Computed values

AlInSe₂ (Cc), (010)-oriented surface, film thickness 4.3 Å by HSE => calculated smallest direct gap 2.256 eV
Li2CaI4 (C2/m), (110) surface, 17.3 Å film by HSE => calculated smallest direct gap 4.960 eV
SnAg₂STe₂ (Cmc2₁), (100)-oriented surface, film thickness 6.6 Å by HSE => calculated smallest direct gap 1.751 eV
Be2HgZnTe4 (P3m1), (11-20) surface, 8.3 Å film by HISS => calculated smallest direct gap 2.748 eV